Simulation summary

BiAs5S2Te7 (space group Cm, monoclinic) / DFT (LDA) / computed band gap 0.26 eV